Within r²SCAN+rVV10, a single Pb adatom on monolayer h-BN is found to have a nearest B neighbor distance in the transition-state geometry of the most favorable hop of 3.19 angstrom, a saddle-point height over the outermost atom of the clean surface, lowest-energy hopping path of 3.05 angstrom, a QTAIM (Bader) charge at the saddle point of the lowest-barrier hop of 0.03 e and a magnitude of the adatom's Hirshfeld magnetic moment (spin only) at the easiest hop's transition state of 1.77 μ_B.